First-principles data

According to PBEsol on HSE06 geometries, the Al–N complex (Al_{Zr}–N_{O}) in ordered Hf0.5Zr0.5O2 (Pc) (polar orthorhombic phase, Hf and Zr in alternate (001) planes, charge +1, spin 1/2, on the O site with 1 Hf and 2 Zr at a mean 2.11 Å, about C1 symmetry, nucleus: Al with 4 O at 1.81 to 2.01 Å and 1 N at 1.93 Å, part of the defect, 1.93 Å from the atom with the most spin) (remark: the isotropic part lacks core polarization) has an a_iso(²⁷Al) of -30.9 MHz and a ²⁷Al anisotropic hyperfine constant b (A∥ = a + 2b) of 0.72 MHz.
At the HSE06 hybrid DFT level, oxygen-vacancy–hydrogen complex near the interface of an amorphous ZrO2 film on amorphous Al2O3 (at a depth of 0.9 Å in amorphous Al2O3 from interface 1) (remark: one site in one model; this method missed its lab check) shows a Fermi-contact term A_iso for Zr-91, atom of highest spin density, q = 0 of 55.3 MHz.
According to HISS + one-dimensional multiphonon theory with HSE06 coupling, an Au substitutional next to a vanadium interstitial in diamond cubic silicon (total magnetic moment 2 μB for q = 0 and 3 μB for q = -1) (remark: other routes probably dominate; such values missed their lab check badly, and real capture can be far faster) has a direct multiphonon electron capture cross-section at 300 K, charge state 0 of 1.1e-19 cm².
According to HSE06 hybrid DFT, Zn on Al's site next to Zn on Al's site in wurtzite AlN (P63mc) (charge +1, spin 3/2, about Cs symmetry, nucleus: N with 2 Al at 1.86 to 1.92 Å and 2 Zn at 1.99 Å, 3.27 Å from the atom with the most spin) has an isotropic part of the nitrogen-14 hyperfine tensor of 4.94 MHz, a nitrogen-14 anisotropic hyperfine parameter (A∥ − a)/2 of 7.27 MHz, a ¹⁴N quadrupole coupling constant e²qQ/h of 4.23 MHz, an EFG asymmetry (Vxx − Vyy)/Vzz of 0.33, an atomic spin population (Voronoi partitioning) of 0.542 electrons and a s-orbital spin population in the atom's PAW sphere of 0.013 electrons.
At the HSE06 hybrid DFT level, In on Ga's site next to a vacancy of Ga in wurtzite GaN (P63mc) (charge 0, spin 3/2, about Cs symmetry, nucleus: N with 3 Ga at 1.92 to 1.93 Å, 3.61 Å from the atom with the most spin, mean of 2 alike) shows a smallest-magnitude principal value of the ¹⁴N hyperfine tensor of 0.42 MHz, a principal component of A(¹⁴N) with the second-largest magnitude of 0.43 MHz, a ¹⁴N hyperfine A-tensor eigenvalue with the largest absolute value of 36.9 MHz and a core spin-polarisation contribution to the ¹⁴N Fermi contact term of -12.5 MHz.
At the r2SCAN on r2SCAN+rVV10 geometries level, the reaction In-O + H2S → In-SH + H-O of one molecule with one In-O bond in amorphous In2O3 (at one 2.1 Å bond picked as typical, with the attacked In bonded to 5 O, and the leaving O to 4 In at angles of 99°, 106° and 126° to the bond) (remark: barely checked against measurements; a learned potential made the glass; other bonds change too; probably about 0.2 eV too low, to judge by coupled cluster on molecules; the search is unsure in glasses with a metal; includes a lasting rearrangement of the glass) shows an E(TS) − E(free molecule) − E(empty glass) of 4.33 eV.
According to HSE06 hybrid DFT, oxygen vacancy near the Al2O3/Si(001) interface (0.5 Å into the amorphous Al2O3 from interface 2, the lower (001) face of Si against Al2O3, at a site bonded to 1 Al + 1 Si, Fermi level at the VBM of Si, against O2 molecules) (remark: one site in one model; includes a wider rearrangement of the stack; not converged with the cell's size; a lower structure may be missing; not checked against measurements) has a defect formation energy E_f for q = +2 of 5.35 eV.
At the HSE06-D3(BJ) on r2SCAN+rVV10 geometries level, a bilayer of MoSiGeN4 (N-Ge-N-Mo-N-Si-N from the bottom) on MoSiGeN4 (N-Si-N-Mo-N-Ge-N from the bottom) midway between AbBcBbA BcCaCcB and AbBcBbA CaAbAaC stacking (sites labeled bottom to top, uppercase for anions and lowercase for cations) (remark: not checked against measurements; sensitive to the layer spacing, which this method didn't relax) shows an energy vs. the AbBcBbA BcCaCcB stacking of 18.69 meV per unit cell.
At the r2SCAN meta-GGA level, polar o-ZrO2 with 6.25% of the cations replaced by La and 1.56% of the O sites left vacant as compensation ((001) layer under equibiaxial strain of -1%, one Zr30La2O63 special quasi-random cell, domain-wall-free switching with interchange of spacer and polar sublayers) (remark: not checked against measurements) shows an activation barrier for ferroelectric switching of 33.0 meV per formula unit, an energy offset of the reversed-polarization state from the starting state, without dopant migration of 27.6 meV per formula unit and a spontaneous polarization Ps (half the switched charge along c) of 39.1 μC/cm².
At the r2SCAN + SOC + Boltzmann transport level, Ca2Pt2Cd intermetallic (Immm) (remark: the same calculation in r2SCAN missed its lab check) shows an electron mean free path λ along a at 295 K, from the ρλ product and the phonon-limited resistivity of 12.9 nm, a λb at 295 K, electron mean free path from (ρλ)_b/ρph,b of 11.8 nm, a c-axis electron mean free path at 295 K, ρλ/ρph of 15.4 nm, a current-weighted electron MFP along a at 295 K of 13.9 nm, a λe along b (current-weighted, T = 295 K) of 12.9 nm and an electron mean free path along [001], weighted by contribution to the current, at 295 K of 16.7 nm.
According to ωB97M-V//ωB97X-D3(BJ), the gas-phase dissociative ionization e⁻ + NbF5(py) → NbF4(py) + F⁺ + 2 e⁻ (py: pyridine) (remark: not checked against measurements) has a thermodynamic threshold energy at 0 K of 22.78 eV.
At the ωB97X-D3(BJ) level, the gas-phase abstraction Ti(N(CH3)2)2Cl2 + SiH3 → Ti(N(CH3)2)2Cl + SiH3Cl shows a Hirshfeld charge of Ti in the first product of 0.46 e, a Si-Cl bond length in the second product (bond formed by the reaction) of 2.05 Å, a MBO(Si–Cl) for the new bond in the second product of 1.13 and a Hirshfeld (stockholder) charge on the second product's Si atom of 0.34 e.
At the HSE06 hybrid DFT level, the Al–S complex (Al_{Si}–S_{O}) in low quartz (silica) (charge +2, spin 1/2, about C1 symmetry, nucleus: O with 1 S at 1.58 Å and 1 Si at 1.74 Å, 1.58 Å from the atom with the most spin) shows an a_iso(¹⁷O) of -20.8 MHz, an anisotropic ¹⁷O hyperfine coupling constant b (A∥ = a + 2b) of -30.2 MHz, a ¹⁷O quadrupolar coupling constant CQ of -9.82 MHz, an EFG asymmetry (Vxx − Vyy)/Vzz of 0.17, an atomic spin population (Voronoi partitioning) of 0.165 electrons and a s-orbital spin population in the atom's PAW sphere of 0.004 electrons.
According to r2SCAN meta-GGA, Zn0.67Mg0.33O with 16.7% cation-site Sr doping in the layered-hexagonal (h-BN-type) phase, layers held planar (fully relaxed Zn24Mg16Sr8O48 supercell, one special quasi-random structure) (remark: not checked against measurements) has an a-axis lattice constant of 3.581 Å and a lattice parameter c of 4.514 Å.
At the HSE06 ΔSCF on r2SCAN geometries level, the Hf–vacancy complex (Hf_{Si}–V_{N}) in beta-silicon nitride (charge -3, on the N site with 3 Si at 1.73 to 1.74 Å, atom: Hf with 3 N at 2.05 to 2.09 Å and 2 Si at 2.57 Å, part of the defect) (remark: such values missed their lab check, which had only other elements; the frozen core may make Hf's shifts 10 to 20% too large) shows a Hf 4f binding energy minus that of hafnium substituting for silicon in charge state 0 of -3.79 eV.
At the HISS level, F on O's site in θ-Al2O3 (C2/m) (on the O site with 3 Al neighbours at a mean 1.79 Å, net spin 1 μB at charge 0 and 0 μB at charge -1, in a metastable form at charge -1) (remark: one charge is never the lowest (negative U); such barriers missed their lab check, and real ones can be far lower) shows an electron capture barrier Eb (classical, CCD, initial charge state q = 0) of 0.09 eV and a nonradiative electron capture barrier in the Marcus approximation, charge state 0 before capture of 0.08 eV.
At the binary-encounter-Bethe (BEB) theory on G0W0 levels//ωB97X-D3(BJ) level, gaseous SnCl4(NHMe2) (name: tetrachloro(dimethylamine)tin) (remark: not checked against measurements) shows a total electron impact ionisation cross-section at 100 eV of 24.6 Å², a total electron impact ionisation cross-section at 200 eV of 18.9 Å², a total electron impact ionisation cross-section at 500 eV of 10.8 Å² and a total electron impact ionisation cross-section at 1000 eV of 6.50 Å².
According to r2SCAN meta-GGA, polar o-Hf0.5Zr0.5O2 with 6.25% of the cations replaced by K and 4.69% of the O sites left vacant as compensation (0 GPa, Hf15Zr15K2O61 quasirandom supercell, single configuration, single domain, 1-axis on the long axis, 3-axis on the polarization vector as defined from cubic fluorite) (remark: not checked against measurements; a more distorted form of the stress-free polar phase is lower) has a stiffness matrix element C44 of 79 GPa, a stiffness matrix element C55 of 75 GPa and a stiffness matrix element C66 of 100 GPa.
At the ωB97M-V/C-PCM//B3LYP-D4 level, Si–N bond cleavage in the silicon nitride cluster model Si(NH2)(OH)2-NH2 by HF with HCl in aqueous solution (3 extra explicit H2O, [preassociated etchant] = 1 M, associative mechanism) (remark: this method missed its lab check) shows a Gibbs free energy of the reactant complex relative to the separated reactants at 25 °C of -44.0 kJ/mol, a free energy of TS1 (Si–F formation with H transfer) relative to the isolated reactants at 25 °C of -19.9 kJ/mol, a free energy of intermediate 1 (adduct) at 25 °C with respect to the separated reactants of -62.6 kJ/mol, a Gibbs free energy of TS2 (2 H transfers) relative to the separated reactants at 25 °C of -55.4 kJ/mol, a Gibbs free energy of the second intermediate (adduct) relative to the separated reactants at 25 °C of -61.8 kJ/mol and a Gibbs free energy of TS3 (3 H transfers) relative to the separated reactants at 25 °C of -55.3 kJ/mol.
At the r2SCAN+rVV10 level, oxygen-deficient ferroelectric o-phase ZrO2 (Pca2_1), uncompensated, O-site vacancy fraction 1.56% ((001) film, 0% biaxial, Zr32O63 cell, uniform switching via Pbcm (O across cation planes)) (remark: this method missed its lab check; real films switch at far lower fields) shows a forward-switching intrinsic Ec, from the steepest gradient of the energy–polarization path of 13.2 MV/cm and an intrinsic coercive field from the maximum slope of the switching path, backward of 13.2 MV/cm.
According to r2SCAN+rVV10, tetragonal (P42/nmc) ZrO2 with Y on 12.5% of the cation sites and compensating vacancies on 3.12% of the O sites (clamped to the polar phase's (001) plane at 0% biaxial strain, in its own lowest orientation, one quasi-random Zr28Y4O62 cell) (remark: this method missed its lab check; the tetragonal cell is distorted, and is tetragonal only on average; linear only in small fields) has a tr(ε^S)/3 (static, relative) of 38.5, a clamped out-of-plane static dielectric constant with the c axis lying in the film plane of 44.8, a minimum principal value of the static relative permittivity tensor at fixed strain of 25.8, an intermediate principal static dielectric constant at constant strain of 40.5 and a maximum principal static dielectric constant, strain-clamped of 49.1.
According to BEEF-vdW on rev-vdW-DF2 geometries, an ordered monolayer of the thiol C11H25NS (R-SH → RS* + ½ H2, R = 11-aminoundecyl) on pristine Ag(111) (molecules packed at 5.56 per nm², 2 to a cell) (remark: not checked against measurements; without the metal adatoms that real thiolates bind) has a grafting energy per molecule from the vapour onto the ungrafted surface (favourable when negative) of -1.04 eV.
At the r2SCAN-D4/SMD//B3LYP-D4 level, the reaction of H3PO4 with Si(OH)2F–OSiH3 (model compound for SiO2) that cleaves the Si–O linkage in aqueous solution (extra explicit waters: 2, etchant: 1 M, mechanism: associative) (remark: this method missed its lab check; in ωB97M-V/SMD it lies below a neighboring minimum, so is no barrier from that side) shows a Gibbs free energy change from the isolated reactants to transition state 3 (silicon–oxygen bond scission) at 25 °C of 47.2 kJ/mol.
At the r2SCAN with HSE06 band edges level, interstitial Ti in InAl3As4 (P-43m) (an ordered alloy) (remark: a lower state may be missing; such peaks were too low in GaN) shows a peak emission energy Eem for electron capture at charge +2 (if radiative) of 1.34 eV.